{"formula": "Pb4SOSeTe", "sg": "P2/m", "xc": "B3LYP", "remark": "doubtful: it includes the strain energy of another functional's geometry", "Pb4S2SeTe–Pb4O2SeTe mixing energy (P2/m endmembers as reference) [meV per atom]": 33.80}